Simulation summary

Crystal & System & Theory & Remark & Result \\
\hline
clean (110) facet of W & reaction WCl5 → WCl4* + Cl* at a full inhibitor layer of acetic acid (bound by AcOH → C2H3O2* + ½ H2; 7.4 per nm²), 1.48 nm² periodic slab, gas held at 10 Pa & transition-state theory on r²SCAN+rVV10 & not checked against measurements; from a constrained structure, not a true saddle; the adsorbed precursor is ionized, so this holds only at about one per cell; the final products' energy is unknown; with estimated vibrations & log10 of the net rate per site in s⁻¹, ignoring competing reactions (250 °C) -40.6; log10 of the net rate per site in s⁻¹, ignoring competing reactions (400 °C) -31.7; log10 of the net rate per site in s⁻¹, ignoring competing reactions (550 °C) -26.0 \\
amorphous HfO$_2$ surface with an OH density of 6.7 nm⁻² & reaction O-[C3H9Si]* + MoCl5 → O-MoCl4* + [C3H9Si]Cl at a full inhibitor layer of (dimethylamino)trimethylsilane (bound by SiMe3(NMe2) + H* → SiC3H9* + C2H7N; 2.5 per nm²), 1.19 nm² periodic slab, gas held at 10 Pa & transition-state theory on r²SCAN+rVV10 & not checked against measurements; an unconfirmed saddle; one patch of a glass that a learned potential made; other bonds change too; with estimated vibrations & log10 of the net rate per site in s⁻¹, ignoring competing reactions (250 °C) -9.7; log10 of the net rate per site in s⁻¹, ignoring competing reactions (400 °C) -8.0; log10 of the net rate per site in s⁻¹, ignoring competing reactions (550 °C) -6.9 \\
amorphous TiO$_2$ surface with an OH density of 4.1 nm⁻² & reaction O-H* + MoOCl4 → O-MoOCl3* + HCl, 1.46 nm² periodic slab, gas held at 10 Pa & transition-state theory on r²SCAN+rVV10 & this method missed its lab check on sticking probabilities; a lower path may exist; one patch of a glass that a learned potential made; with estimated vibrations & log10 of the net rate per site in s⁻¹, ignoring competing reactions (150 °C) 4.2; log10 of the net rate per site in s⁻¹, ignoring competing reactions (250 °C) 4.1; log10 of the net rate per site in s⁻¹, ignoring competing reactions (350 °C) 4.0; log10 of the net rate per site in s⁻¹, ignoring competing reactions (450 °C) 3.6 \\
TiN(100) (clean surface) & reaction [C2H3O2]* + Ru(EtCp)2 → EtCp* + [C2H3O2]Ru(EtCp)* (Ru(EtCp)2 = bis(ethylcyclopentadienyl)ruthenium) at a full inhibitor layer of acetic acid (bound by AcOH → C2H3O2* + ½ H2; 5.6 per nm²), 1.78 nm² periodic slab, gas held at 10 Pa & transition-state theory on optB88-vdW//r²SCAN+rVV10 & not checked against measurements; from a constrained structure, not a true saddle; the final products' energy is unknown; with estimated vibrations & log10 of the net rate per site in s⁻¹, ignoring competing reactions (150 °C) -51.2; log10 of the net rate per site in s⁻¹, ignoring competing reactions (250 °C) -41.6; log10 of the net rate per site in s⁻¹, ignoring competing reactions (350 °C) -35.0 \\
amorphous Al$_2$O$_3$ surface with an OH density of 7.2 nm⁻² & reaction Mo(MeCp)(CO)2(NO) → Mo(MeCp)(CO)(NO)* + CO (Mo(MeCp)(CO)2(NO) = dicarbonyl(methylcyclopentadienyl)(nitrosyl)molybdenum) at a full inhibitor layer of (dimethylamino)trimethylsilane (bound by SiMe3(NMe2) + H* → SiC3H9* + C2H7N; 2.7 per nm²), 1.11 nm² periodic slab, gas held at 10 Pa & transition-state theory on ωB97M-V//r²SCAN+rVV10 & not checked against measurements; an unconfirmed saddle; one patch of a glass that a learned potential made; the slab has a lower form; with estimated vibrations & log10 of the net rate per site in s⁻¹, ignoring competing reactions (150 °C) -18.0; log10 of the net rate per site in s⁻¹, ignoring competing reactions (250 °C) -15.1; log10 of the net rate per site in s⁻¹, ignoring competing reactions (350 °C) -13.1 \\
Cu2O(100) with 5.6 bridging OH per nm² (a model of copper's native oxide) & reaction O-H* + HfCl4 → O-HfCl3* + HCl at a full inhibitor layer of 3-hexyne (bound by hexyne + H* → C6H11*; 2.8 per nm²), less one molecule per cell,, 1.43 nm² cell, gas at 10 Pa & transition-state theory on optB88-vdW//r²SCAN+rVV10 & not checked against measurements; an unconfirmed saddle; other bonds change too; with estimated vibrations & log10 of the net rate per site in s⁻¹, ignoring competing reactions (150 °C) 4.2; log10 of the net rate per site in s⁻¹, ignoring competing reactions (250 °C) 4.1; log10 of the net rate per site in s⁻¹, ignoring competing reactions (350 °C) 4.1 \\
clean (110) facet of Mo & reaction [C4H10N]* + MoCl5 → Cl* + [C4H10N]MoCl4* at a full inhibitor layer of butylamine (bound by BuNH2 → C4H10N* + ½ H2; 5.9 per nm²), less one molecule per cell,, 1.54 nm² periodic slab, gas held at 10 Pa & transition-state theory on rev-vdW-DF2//r²SCAN+rVV10 & not checked against measurements; from a constrained structure, not a true saddle; its electronic state is in doubt; the adsorbed precursor is ionized, so this holds only at about one per cell; the top may be a constrained point on the way into the layer; with estimated vibrations & log10 of the net rate per site in s⁻¹, ignoring competing reactions (250 °C) 4.1; log10 of the net rate per site in s⁻¹, ignoring competing reactions (400 °C) 4.0; log10 of the net rate per site in s⁻¹, ignoring competing reactions (550 °C) 3.7 \\
methylated amorphous SiO2 (a model of SiOCH), with 2.8 Si-CH3 and 1.4 OH per nm² & reaction O-H* + SiH3(NSi2H6) → O-SiH3* + disilazane, 1.45 nm² cell, gas at 10 Pa & transition-state theory on rev-vdW-DF2//r²SCAN+rVV10 & this method missed its lab check on sticking probabilities; one patch of a glass that a learned potential made; the slab may have a lower form & log10 of the net rate per site in s⁻¹, ignoring competing reactions (150 °C) -6.0; log10 of the net rate per site in s⁻¹, ignoring competing reactions (250 °C) -5.1; log10 of the net rate per site in s⁻¹, ignoring competing reactions (350 °C) -4.5; log10 of the net rate per site in s⁻¹, ignoring competing reactions (450 °C) -4.0 \\
amorphous Si$_3$N$_4$ film surface with NH$_2$ and NH site densities of 4.3 and 4.3 nm⁻², respectively & reaction N-H* + Hf(OiPr)4 → N-Hf(OiPr)3* + iPrOH (Hf(OiPr)4 = tetraisopropoxohafnium) at a full inhibitor layer of acetic acid (bound by AcOH + NH2* → C2H3O2* + NH3; 4.3 per nm²), 1.16 nm² periodic slab, gas held at 10 Pa & transition-state theory on optB88-vdW//r²SCAN+rVV10 & not checked against measurements; crowded by its periodic images; its edge-sharing tetrahedra may be unusually reactive; one patch of a glass that a learned potential made; the slab has a lower form; with estimated vibrations & log10 of the net rate per site in s⁻¹, ignoring competing reactions (150 °C) -10.1; log10 of the net rate per site in s⁻¹, ignoring competing reactions (250 °C) -9.5; log10 of the net rate per site in s⁻¹, ignoring competing reactions (350 °C) -9.0 \\
clean (0001) facet of Ru & reaction Ru(cymene)(chd) → Ru(cymene)* + chd* (Ru(cymene)(chd) = (1,3-cyclohexadiene)(p-cymene)ruthenium) at a full inhibitor layer of butanethiol (bound by BuSH → C4H9S* + ½ H2; 5.7 per nm²), less one molecule per cell,, 1.57 nm² periodic slab, gas held at 10 Pa & transition-state theory on rev-vdW-DF2//r²SCAN+rVV10 & not checked against measurements; from a constrained structure, not a true saddle; the final products' energy is unknown; with estimated vibrations & log10 of the net rate per site in s⁻¹, ignoring competing reactions (150 °C) -68.1; log10 of the net rate per site in s⁻¹, ignoring competing reactions (250 °C) -55.6; log10 of the net rate per site in s⁻¹, ignoring competing reactions (350 °C) -47.1 \\
dimerized Si(100)-(2×1) surface saturated with one H atom per dimer atom & reaction TiI4 → TiI3* + I* (opening one of the surface's Si-Si bonds), 1.18 nm² periodic slab, gas held at 10 Pa & transition-state theory on rev-vdW-DF2//r²SCAN+rVV10 & this method missed its lab check on sticking probabilities; the product can fall back, so it assumes a further step that takes 1 s; with estimated vibrations & log10 of the net rate per site in s⁻¹, ignoring competing reactions (150 °C) -21.4; log10 of the net rate per site in s⁻¹, ignoring competing reactions (250 °C) -20.1; log10 of the net rate per site in s⁻¹, ignoring competing reactions (350 °C) -19.2; log10 of the net rate per site in s⁻¹, ignoring competing reactions (450 °C) -18.5 \\
clean (111) facet of Cu & reaction tBuCOOH → O2CtBu* + H* (by O-H scission; tBuCOOH = pivalic acid), 0.88 nm² periodic slab, gas held at 10 Pa & transition-state theory on rev-vdW-DF2//r²SCAN+rVV10 & this method missed its lab check on sticking probabilities; assumes that the H is carried off & log10 of the net rate per site in s⁻¹, ignoring competing reactions (150 °C) 0.1; log10 of the net rate per site in s⁻¹, ignoring competing reactions (250 °C) 0.1; log10 of the net rate per site in s⁻¹, ignoring competing reactions (350 °C) 0.1; log10 of the net rate per site in s⁻¹, ignoring competing reactions (450 °C) 0.2 \\